Simulation summary

With MACE-MPA-0 (machine-learned potential), we obtain for copper silicide (Cu5Si) (space group R32, no. 155) (using the Cu5Ge cell parameters) (remark: without LO-TO splitting) a highest phonon wavenumber at q = 0 (without LO–TO splitting) of 234 cm⁻¹.
With BEEF-vdW, we obtain for beta-MoSi2 (space group P6_222, no. 180) a softest optical mode frequency at q = 0 (negative if unstable) of 191.5 cm⁻¹.
With MACE-MPA-0 (machine-learned potential), we obtain for TiHfGaAl intermetallic (space group Pmmm, no. 47) (using the TiNbGaAl cell parameters) a softest optical mode frequency at q = 0 (negative if unstable) of 134.6 cm⁻¹.
With r²SCAN, we obtain for copper aluminum gallium oxide (Cu2AlGaO4) (space group P-3m1, no. 164) (1/1 SL) a mean atomic volume of 10.4 Å³/atom.
With HSE, we obtain for FrRb2I2Br (space group Cm) (remark: doubtful: it includes the strain energy of another functional's geometry) an energy of mixing ΔE_mix (reference states: FrRb2Br3 and FrRb2I3, both in space group P-3m1) of 7.871 meV per atom.
Calculations on In4GeO8 (space group C2/m, no. 12) with r2SCANh yield a computed min. direct gap of 2.778 eV.
Calculations on AlZnPSe (space group R3m, no. 160) with HSE yield a computed VBM–CBM gap of 2.93 eV.
Calculations on Ni2PdSn intermetallic (space group P4/mmm, no. 123) with LDA (remark: doubtful: the average over energy may be far from the value at the Fermi level itself, and can even change the other way) yield a near-Fermi-level density of states (DOS, window half-width ≈ 0.4 eV) of 0.709 states/eV per atom.
Calculations on CsBrF2 (space group P6_3/mmc, no. 194) with GGA-PBEsol yield a static relative permittivity of 5.9.
With GGA-PBEsol, we obtain for V5Ni (space group P2/m) a near-Fermi-level density of states (DOS, window half-width ≈ 0.4 eV) of 1.235 states/eV per atom and an ω_max(Γ) of the simulation cell of 304.0 cm⁻¹.
Calculations on TiSTe (space group P-3m1) with HSE yield a near-Fermi-level density of states (DOS, window half-width ≈ 0.2 eV) of 0.363 states/eV per atom.
With WC, we obtain for InAlN2 (space group R-3m) (at 7.5 GPa) a computed min. direct gap of 2.484 eV. In the lab, Al0.5In0.5N (alloy, wurtzite, P63mc) shows an optical gap of 2.56 eV (film, sputtered on sapphire, degenerate n-type 10^20-10^21 cm-3, Burstein-Moss shifted).
With MS0, we obtain for CsRbAl2S4 (space group C2) (-1% uniaxial strain along [010]) a mean atomic volume of 30.5 Å³/atom.
With PBEsol+SOC, we obtain for lanthanum gallium iron oxide (La6GaFeO2) (space group Fm-3m, no. 225) (remark: not the ground state) a near-Fermi-level density of states (DOS, window half-width ≈ 0.4 eV) of 1.046 states/eV per atom, a largest atomic spin magnetic moment of 2.974 μ_B and a maximum absolute local orbital moment of 0.124 μ_B.
With GFN1-xTB (tight binding), we obtain for SnSi7 (space group Cm) (remark: without LO-TO splitting) a highest phonon wavenumber at q = 0 (without LO–TO splitting) of 470 cm⁻¹.
Calculations on beryllium mercury zinc sulfide (Be3Hg2ZnS6) (space group P3m1, no. 156) with SevenNet-l3i5+D3(BJ) (machine-learned potential) yield a mean atomic volume of 18.4 Å³/atom.